Computed values

Task: estimate the HSE06 result for Y3Sb5O12 [I-43m].
Answer: calculated E_gap 4.24 eV

Measurements on PbO2 (tetragonal, P42/mnm) find a formation enthalpy of -277 kJ/mol.
Q: What does r2SCAN give for lead dioxide (PbO2) [Pbca]?
A: The formation enthalpy is -0.91 eV/atom.